DFT results

## LaAsO3 [P21/c], at 600 K
r2SCAN results
median mean free path of heat carriers: 14 nm
median group speed of heat-conducting phonon modes: 2.6 km s⁻¹
median relaxation time of heat-carrying phonons: 4.8 ps

## LaYbS3 [Pnma], at 600 K
r2SCAN results
force from third-order IFCs as % of that from second-order IFCs at classical thermal displacements: 28
4ph percentage of the scattering rate of heat-carrying modes: 22
tunnelling contribution as a percentage of thermal conductivity: 27